Computed values

Within r2SCAN+rVV10, the band of the symmetric N-H stretch of weakly hydrogen-bonded NH2 bonded to Hf and Si (one mode per cell) at the reacting site after the step N-H* + HfCl4 → N-HfCl3* + HCl on α-cristobalite SiO2(101) surface with 4.9 NH2/nm² (1.6 nm² cell) (remark: such values missed their lab check in r2SCAN+rVV10; one of several forms of this termination; the product may have lower forms; rough for a hydrogen-bonded group) is found to have an anharmonic vibrational frequency in the Morse approximation of 3209 cm⁻¹. Within r2SCAN+rVV10, the band of the O-H stretch of hydrogen-bonded OH bonded to Al (one mode per cell) at the reacting site after the step O-H* + SiMe3(NMe2) → O-SiMe3* + HNMe2 on AlN(10-10), with one OH on each top Al and one H on each top N (0.9 nm² cell) (remark: the product may have lower forms; rough for a hydrogen-bonded group) is found to have an anharmonic vibrational frequency in the Morse approximation of 3489 cm⁻¹. Within r2SCAN+rVV10, the band of the O-H stretch of hydrogen-bonded OH bonded to two Al (the lower in wavenumber of 2 such; 2 modes per cell) at the reacting site before the step O-SiMe3* + TiCl4 → O-TiCl3* + SiMe3Cl (earlier: SiMe3(NMe2) binds at O-H and loses NMe2 as HNMe2) on hydroxylated (0001) surface of α-Al2O3 at a bridging OH coverage of 15.3 nm⁻² (1.4 nm² cell) (remark: such values missed their lab check in r2SCAN+rVV10; rough for a hydrogen-bonded group) is found to have an anharmonic vibrational frequency in the Morse approximation of 3381 cm⁻¹. Within r2SCAN+rVV10, the band of the O-H stretch of hydrogen-bonded OH bonded to Ga and In (one mode per cell) at the reacting site after the step O-SiH3* + H2O → O-SiH2(OH)* + H2 (earlier: SiH3(NiPr2) binds at O-H and loses NiPr2 as HNiPr2) on a-InGaZnO4 surface at a coverage of 6.9 OH/nm² (1.2 nm² cell) (remark: such values missed their lab check in r2SCAN+rVV10; one small patch, and a learned potential made the glass; the product may have lower forms; rough for a hydrogen-bonded group) is found to have an anharmonic vibrational frequency in the Morse approximation of 2928 cm⁻¹. The band of the O-H stretch of weakly hydrogen-bonded OH bonded to three La (one mode per cell) at the reacting site after the step O-H* + SiMe3(NMe2) → O-SiMe3* + HNMe2 on (0001)-oriented hexagonal La2O3 with a hydroxylated surface (OH coverage: 10.0 nm⁻²) (1.2 nm² cell) was studied in r2SCAN+rVV10 (remark: such values missed their lab check in r2SCAN+rVV10; one of several forms of this termination; the product may have lower forms; rough for a hydrogen-bonded group), where its anharmonic vibrational frequency in the Morse approximation equals 3597 cm⁻¹.